First-principles data

Formula & Symmetry & System & Theory & Remark & Result \\
\hline
monoclinic CaGe$_2$O$_5$ & - & La$_{\mathrm{Ca}}$ defect & r²SCAN with HSE06 band edges & - & donor level (0/1+) above E$_v$ 4.59 eV; donor level (0/1+) below E$_c$ 0.04 eV \\
Ca$_4$GeN$_4$ & P2$_1$/c & (100) face, outermost layer Ca, subsurface N, from the bulk band edges & DFT (r2SCAN) & - & electron affinity 1.12 eV \\
MoCoB & Pnma & V$_{\mathrm{Co}}^{×}$ defect, Co-rich limit & DFT (r2SCAN) & - & unrelaxed defect formation energy 2.31 eV; change in total magnetic moment 0.0 Bohr magnetons \\
alpha-quartz SiO2 & P3221 & interstitial F & hybrid DFT (HSE06) & F_i can rearrange into a lower defect & acceptor level (1-/0) above E$_v$ 2.05 eV; acceptor level (1-/0) below E$_c$ 5.74 eV \\
CdZnSe2 & R3m & Se on Cd's site, in the growth that favours it most & r²SCAN+rVV10 with HSE06 band edges & further charges may be stable & energy of formation for net charge +2 with the electron chemical potential at the VBM 0.82 eV; energy of formation for net charge +1 with the electron chemical potential at the VBM 1.02 eV; energy of formation for net charge 0 with the electron chemical potential at the VBM 1.51 eV; energy of formation for net charge -1 with the electron chemical potential at the VBM 3.02 eV; energy of formation for net charge -2 with the electron chemical potential at the VBM 4.45 eV \\
β-V$_4$As$_3$ & - & Va$_{\mathrm{V}}^{×}$ defect, 4i, frac. coords. 0.35 0 0.56, μ_V at the V-rich limit & DFT (r2SCAN) & - & unrelaxed defect formation energy 1.43 eV; change in total magnetic moment 2.3 Bohr magnetons \\
BaMg$_2$Bi$_2$ & I4/mmm & (001) face, outermost layer a half layer of Ba, subsurface Bi, from the bulk band edges & hybrid DFT (HSE06) & - & ionisation energy 2.06 eV \\
hexagonal La$_2$O$_3$ & - & Cu interstitial migration, singly positive & RPA+ on r²SCAN's orbitals & this method missed its lab check & migration energy barrier E$_m$ within the (0 0 1) plane 0.48 eV \\
Nd(SO$_4$)(OH) & P2$_1$/c & V$_{\mathrm{Nd}}$ defect & hybrid DFT (HSE06) & 4f levels left out & acceptor level (1-/0) above E$_v$ 2.02 eV; acceptor level (1-/0) below E$_c$ 5.37 eV; transition level (3-/1-) above E$_v$ 2.77 eV; transition level (3-/1-) below E$_c$ 4.61 eV \\
BaPt2S3 & P41212 & N on S's site, site 4a at 0.74 0.74 0, in the growth that favours it most & r²SCAN with HSE06 band edges & - & formation energy (E$_F$ = E$_g$/2) 2.44 eV \\
Li2In2SiSe6 & Cc & Si vacancy, in the growth that favours it most & r²SCAN+rVV10 with HSE06 band edges & further charges may be stable & energy of formation for net charge +2 with the electron chemical potential at the VBM -0.27 eV; energy of formation for net charge +1 with the electron chemical potential at the VBM 0.99 eV; energy of formation for net charge 0 with the electron chemical potential at the VBM 1.55 eV; energy of formation for net charge -1 with the electron chemical potential at the VBM 3.46 eV; energy of formation for net charge -2 with the electron chemical potential at the VBM 5.18 eV; energy of formation for net charge -3 with the electron chemical potential at the VBM 7.88 eV \\
4H-SiC & - & (C$_{\mathrm{Si}}$–Cl$_{\mathrm{C}}$) defect complex & hybrid DFT (HSE06) & C_Si–Cl_C can rearrange into a lower defect; shallow levels aren't counted & maximum stable defect charge q 3 e \\